Calculated properties

monoclinic HfO₂(-111) hydroxylated to 2.3 bridged and 2.3 terminal OH groups/nm², surface Hf atom (bonded to 6 O, and to O of the adsorbate; 1.7 Å below the adsorbate-free surface's top heavy atom) beside the adsorbed product of the step O-H* + O-Hf(OtBu)3* → (O)2Hf(OtBu)2* + tBuOH (earlier: Hf(OtBu)4 binds at O-H and loses OtBu as tBuOH), adsorbed at an areal density of 0.76/nm²; r2SCAN+rVV10 (remark: the product may have lower forms); length of the shortest hafnium–oxygen bond 2.06 angstrom; maximum Hf–O bond length 2.31 angstrom; surface–adsorbate Hf–O bond length 2.26 angstrom